First-principles data

Ga2AlAsSe3 (Cm)
functional: PET-OMAD-S (machine-learned potential)
arithmetic mean of the Voigt and Reuss shear moduli: 23.95 GPa
VRH-averaged elastic modulus E: 59.28 GPa
VRH Poisson's ratio: 0.237
polycrystalline longitudinal sound velocity: 3.842 km/s
shear sound speed (polycrystalline): 2.254 km/s
θ_D^el: 257.7 K

Fr2NaInF6 (Fm-3m)
functional: DFT-PBEsol
arithmetic mean of the Voigt and Reuss shear moduli: 18.48 GPa
VRH-averaged elastic modulus E: 47.60 GPa
elastic stiffness constant C11: 56.91 GPa
elastic stiffness constant C12: 27.62 GPa
elastic stiffness constant C44: 21.59 GPa

tetragonal Cs4Sr4P2BiAs (I4mm)
functional: DFT-PBEsol
arithmetic mean of the Voigt and Reuss shear moduli: 7.77 GPa
VRH-averaged elastic modulus E: 20.40 GPa
largest normal-mode wavenumber at the simulation cell's Brillouin-zone center: 193.2 1/cm
formation energy referenced to the P4mm phases of Cs2Sr2PAs and Cs2Sr2PBi: 2.727 meV/atom
VRH Poisson's ratio: 0.312
polycrystalline longitudinal sound velocity: 2.613 km/s

monoclinic Ge6S3Se2Te (C2/m)
functional: DFT-PBEsol
arithmetic mean of the Voigt and Reuss shear moduli: 38.71 GPa
VRH-averaged elastic modulus E: 91.26 GPa
VRH Poisson's ratio: 0.179
polycrystalline longitudinal sound velocity: 4.304 km/s
shear sound speed (polycrystalline): 2.692 km/s
θ_D^el: 319.1 K

rhombohedral ZnSiO3 (zinc metasilicate) (R3c)
functional: rigid-ion Morse (force field)
arithmetic mean of the Voigt and Reuss shear moduli: 74.97 GPa
VRH-averaged elastic modulus E: 198.7 GPa
elastic stiffness constant C11: 406.2 GPa
elastic stiffness constant C12: 166.5 GPa
elastic stiffness constant C13: 73.28 GPa
elastic stiffness constant C33: 309.4 GPa

monoclinic LuHOSe (P21/m)
functional: DFT-PBEsol
arithmetic mean of the Voigt and Reuss shear moduli: 28.81 GPa
VRH-averaged elastic modulus E: 76.10 GPa
VRH Poisson's ratio: 0.321
polycrystalline longitudinal sound velocity: 3.871 km/s
shear sound speed (polycrystalline): 1.988 km/s

triclinic Ta4HfNb3C4 (P1)
functional: SevenNet-l3i5 (machine-learned potential)
arithmetic mean of the Voigt and Reuss shear moduli: 87.40 GPa
VRH-averaged elastic modulus E: 232.0 GPa
largest normal-mode wavenumber at the simulation cell's Brillouin-zone center: 657.6 1/cm
formation energy referenced to the C2/m phases of TaNbC and TaHfC: -2.113 meV/atom
VRH Poisson's ratio: 0.327
polycrystalline longitudinal sound velocity: 5.369 km/s

rhombohedral SrMgIrGa (R3m)
functional: MACE-MPA-0 (machine-learned potential)
arithmetic mean of the Voigt and Reuss shear moduli: 20.64 GPa
VRH-averaged elastic modulus E: 53.35 GPa
elastic stiffness constant C11: 114.0 GPa
elastic stiffness constant C12: 46.43 GPa
elastic stiffness constant C13: 26.18 GPa
elastic stiffness constant C33: 35.97 GPa

cubic Hf3GeO8 (P-43m)
functional: DFT-PBEsol
arithmetic mean of the Voigt and Reuss shear moduli: 99.75 GPa
VRH-averaged elastic modulus E: 263.9 GPa
elastic stiffness constant C11: 421.1 GPa
elastic stiffness constant C12: 162.2 GPa
elastic stiffness constant C44: 83.70 GPa

rhombohedral Ag8SF6 (R-3)
functional: DFT-PBEsol
arithmetic mean of the Voigt and Reuss shear moduli: 8.10 GPa
VRH-averaged elastic modulus E: 23.45 GPa
elastic stiffness constant C11: 88.31 GPa
elastic stiffness constant C12: 74.32 GPa
elastic stiffness constant C13: 68.95 GPa
elastic stiffness constant C33: 76.77 GPa

tetragonal Pt2CuAl4 (P4/mmm)
functional: PET-MAD-S 1.6 (machine-learned potential)
arithmetic mean of the Voigt and Reuss shear moduli: 50.81 GPa
VRH-averaged elastic modulus E: 135.3 GPa
elastic stiffness constant C11: 222.5 GPa
elastic stiffness constant C12: 61.04 GPa
elastic stiffness constant C13: 115.6 GPa
elastic stiffness constant C33: 174.5 GPa

w-boron nitride
functional: DFT-PBEsol
arithmetic mean of the Voigt and Reuss shear moduli: 389.4 GPa
VRH-averaged elastic modulus E: 875.0 GPa
elastic stiffness constant C11: 952.6 GPa
elastic stiffness constant C12: 140.8 GPa
elastic stiffness constant C13: 62.39 GPa
elastic stiffness constant C33: 1052 GPa
observed: BN (cubic, F-43m): shear modulus 409 GPa (isotropic average); BN (hexagonal, P63/mmc): Young's modulus 85.91 GPa (ceramic, 296 K, hot-pressed, anisotropic, parallel direction)

cubic TaMnCoAl (F-43m)
functional: DFT-PBEsol
arithmetic mean of the Voigt and Reuss shear moduli: 131.3 GPa
VRH-averaged elastic modulus E: 330.7 GPa
elastic stiffness constant C11: 405.5 GPa
elastic stiffness constant C12: 140.4 GPa
elastic stiffness constant C44: 130.5 GPa
VRH Poisson's ratio: 0.259

Cr2Ta2C3 (C2/m)
functional: SevenNet-l3i5 (machine-learned potential)
arithmetic mean of the Voigt and Reuss shear moduli: 83.25 GPa
VRH-averaged elastic modulus E: 223.8 GPa
VRH Poisson's ratio: 0.344
polycrystalline longitudinal sound velocity: 5.676 km/s
shear sound speed (polycrystalline): 2.766 km/s
θ_D^el: 416.7 K

TiTaHfRu3 (P3m1)
functional: PET-MAD-S 1.6 (machine-learned potential)
arithmetic mean of the Voigt and Reuss shear moduli: 84.52 GPa
VRH-averaged elastic modulus E: 216.3 GPa
elastic stiffness constant C11: 271.6 GPa
elastic stiffness constant C12: 105.7 GPa
elastic stiffness constant C13: 112.0 GPa
elastic stiffness constant C33: 268.9 GPa

orthorhombic Mn2RhB2 (Cmmm)
functional: PET-OMat-S (machine-learned potential)
arithmetic mean of the Voigt and Reuss shear moduli: 124.8 GPa
VRH-averaged elastic modulus E: 305.7 GPa
VRH Poisson's ratio: 0.225
polycrystalline longitudinal sound velocity: 6.642 km/s
shear sound speed (polycrystalline): 3.958 km/s
θ_D^el: 610.1 K

trigonal RbSrTlCl6 (P312)
functional: MACE-MPA-0 (machine-learned potential)
arithmetic mean of the Voigt and Reuss shear moduli: 3.71 GPa
VRH-averaged elastic modulus E: 9.80 GPa
elastic stiffness constant C11: 22.15 GPa
elastic stiffness constant C12: 11.58 GPa
elastic stiffness constant C13: 4.99 GPa
elastic stiffness constant C33: 8.19 GPa

tetragonal ZnIn2SnN4 (I-42m)
functional: MACE-MPA-0+D3(BJ) (machine-learned potential)
arithmetic mean of the Voigt and Reuss shear moduli: 54.80 GPa
VRH-averaged elastic modulus E: 145.3 GPa
elastic stiffness constant C11: 178.6 GPa
elastic stiffness constant C12: 116.5 GPa
elastic stiffness constant C13: 120.2 GPa
elastic stiffness constant C33: 182.3 GPa

tetragonal Zr3AgZn2 (P4/mmm)
functional: PET-MAD-S 1.6 (machine-learned potential)
arithmetic mean of the Voigt and Reuss shear moduli: 23.73 GPa
VRH-averaged elastic modulus E: 66.26 GPa
elastic stiffness constant C11: 121.2 GPa
elastic stiffness constant C12: 99.86 GPa
elastic stiffness constant C13: 101.9 GPa
elastic stiffness constant C33: 109.7 GPa

orthorhombic Cd2Hg2SSeTe2 (Cmm2)
functional: PET-OMAD-S (machine-learned potential)
arithmetic mean of the Voigt and Reuss shear moduli: 12.39 GPa
VRH-averaged elastic modulus E: 34.13 GPa
largest normal-mode wavenumber at the simulation cell's Brillouin-zone center: 246.0 1/cm
formation energy referenced to the P-42m phases of Cd4SSeTe2 and Hg4SSeTe2: 3.789 meV/atom
VRH Poisson's ratio: 0.377
polycrystalline longitudinal sound velocity: 3.048 km/s

cubic Zn2Sc6O (Fm-3m)
functional: MACE-MPA-0 (machine-learned potential)
arithmetic mean of the Voigt and Reuss shear moduli: 39.35 GPa
VRH-averaged elastic modulus E: 100.1 GPa
elastic stiffness constant C11: 106.1 GPa
elastic stiffness constant C12: 56.84 GPa
elastic stiffness constant C44: 53.89 GPa
VRH Poisson's ratio: 0.272

trigonal BaMgCu2V2O8 (P-3)
functional: PET-OMAD-S (machine-learned potential)
arithmetic mean of the Voigt and Reuss shear moduli: 40.62 GPa
VRH-averaged elastic modulus E: 108.3 GPa
elastic stiffness constant C11: 178.6 GPa
elastic stiffness constant C12: 101.3 GPa
elastic stiffness constant C13: 71.36 GPa
elastic stiffness constant C33: 144.2 GPa

Mg6PbO8 (Fm-3m)
functional: PBEsol+D3(BJ)
arithmetic mean of the Voigt and Reuss shear moduli: 93.28 GPa
VRH-averaged elastic modulus E: 227.4 GPa
elastic stiffness constant C11: 230.0 GPa
elastic stiffness constant C12: 87.33 GPa
elastic stiffness constant C44: 111.6 GPa

W3NbC4 (Cmm2)
functional: PET-MAD-S 1.6 (machine-learned potential)
arithmetic mean of the Voigt and Reuss shear moduli: 206.2 GPa
VRH-averaged elastic modulus E: 502.1 GPa
VRH Poisson's ratio: 0.218
polycrystalline longitudinal sound velocity: 6.546 km/s
shear sound speed (polycrystalline): 3.932 km/s
θ_D^el: 586.2 K

monoclinic Ba3SrBi2In2S10 (Cm)
functional: PET-OMat-S+D3(BJ) (machine-learned potential)
arithmetic mean of the Voigt and Reuss shear moduli: 23.04 GPa
VRH-averaged elastic modulus E: 58.86 GPa
largest normal-mode wavenumber at the simulation cell's Brillouin-zone center: 336.7 1/cm
formation energy referenced to the Cmc21 phases of Ba2BiInS5 and Sr2BiInS5: 0.767 meV/atom
VRH Poisson's ratio: 0.277
polycrystalline longitudinal sound velocity: 3.819 km/s

HfZrN (Pmn21)
functional: MACE-MPA-0 (machine-learned potential)
arithmetic mean of the Voigt and Reuss shear moduli: 86.13 GPa
VRH-averaged elastic modulus E: 222.1 GPa
VRH Poisson's ratio: 0.289
polycrystalline longitudinal sound velocity: 5.403 km/s
shear sound speed (polycrystalline): 2.941 km/s
θ_D^el: 389.5 K

tetragonal La5TiIn2N2 (I4/mmm)
functional: DFT-PBEsol
arithmetic mean of the Voigt and Reuss shear moduli: 45.16 GPa
VRH-averaged elastic modulus E: 113.7 GPa
elastic stiffness constant C11: 118.6 GPa
elastic stiffness constant C12: 56.94 GPa
elastic stiffness constant C13: 52.89 GPa
elastic stiffness constant C33: 146.7 GPa

tetragonal Ca2TiO4 (I4/mmm)
functional: DFT-PBEsol
arithmetic mean of the Voigt and Reuss shear moduli: 87.12 GPa
VRH-averaged elastic modulus E: 219.5 GPa
elastic stiffness constant C11: 292.5 GPa
elastic stiffness constant C12: 63.66 GPa
elastic stiffness constant C13: 93.69 GPa

tetragonal Cu5AuIn2 (I4/mmm)
functional: PET-OMAD-S (machine-learned potential)
arithmetic mean of the Voigt and Reuss shear moduli: 37.81 GPa
VRH-averaged elastic modulus E: 102.6 GPa
elastic stiffness constant C11: 164.1 GPa
elastic stiffness constant C12: 96.44 GPa
elastic stiffness constant C13: 105.3 GPa
elastic stiffness constant C33: 137.7 GPa

Ag2CdGeSeTe3 (Cm)
functional: SG4
arithmetic mean of the Voigt and Reuss shear moduli: 13.19 GPa
VRH-averaged elastic modulus E: 35.88 GPa
VRH Poisson's ratio: 0.361
polycrystalline longitudinal sound velocity: 3.164 km/s
shear sound speed (polycrystalline): 1.478 km/s
θ_D^el: 160.0 K

orthorhombic Y2Pt2In (Immm)
functional: PET-OMat-S (machine-learned potential)
arithmetic mean of the Voigt and Reuss shear moduli: 32.65 GPa
VRH-averaged elastic modulus E: 88.53 GPa
VRH Poisson's ratio: 0.356
polycrystalline longitudinal sound velocity: 3.792 km/s
shear sound speed (polycrystalline): 1.793 km/s
θ_D^el: 213.3 K

trigonal HfVSi2C4 (P3m1)
functional: SevenNet-0 (machine-learned potential)
arithmetic mean of the Voigt and Reuss shear moduli: 63.36 GPa
VRH-averaged elastic modulus E: 172.7 GPa
elastic stiffness constant C11: 311.0 GPa
elastic stiffness constant C12: 166.9 GPa
elastic stiffness constant C13: 151.9 GPa
elastic stiffness constant C33: 320.9 GPa